[PBEsol on HSE06 geometries] bixbyite In2O3 (Ia-3), vanadium-for-In substitution, charge +1, spin 1/2, on the In site with 6 O at a mean 2.19 Å, about C2 symmetry, nucleus: In with 6 O at 2.13 to 2.26 Å, 3.35 Å from the atom with the most spin, mean of 2 alike (remark: the sign means little, as η is near 1): indium-115 quadrupole coupling constant eQV_zz/h = 93.2 MHz